r2SCAN+rVV10 gives a two-dimensional crystal of SnGeBi4Te8 (space group C2/m) (layer number N = 1) an average distance from each atom to its closest neighbor of 3.039 Å, a distance between the outermost atomic planes of 11.14 Å, a unit-cell edge length a of 4.359 Å and a b-axis length of 7.566 Å. r2SCAN meta-GGA gives Ga6AlInN8 (space group Cm) an electron effective mass m* of 0.18 m₀. DFT (PBEsol) predicts that Ga3AlSb4 (010) (space group Cm) (slab thickness = 4.3 Å) has a surface energy γ of 0.48 J m-2. DFT-LDA predicts that TaMn (100) (space group Cmmm) (slab thickness = 11.1 Å) has a work function φ of 3.97 eV.